First-principles data

ordered LuSb₀.₅As₀.₅ [R3̄m]; DFT (PBEsol); formation energy -1.23 eV per atom
Ba₂HFI₂ [P2₁/m], 2 + 2 superlattice; PET-MAD-S 1.6 (machine-learned potential); formation energy -2.42 eV per atom
ordered Sr₀.₅Ca₀.₅MoO₄ [P1̄], 2 + 2 superlattice; r2SCAN+rVV10 (remark: doubtful: it includes the strain energy of another functional's geometry); formation energy -2.84 eV per atom
Ni₃Cu [C2/m]; DFT (PBEsol); formation energy 0.03 eV per atom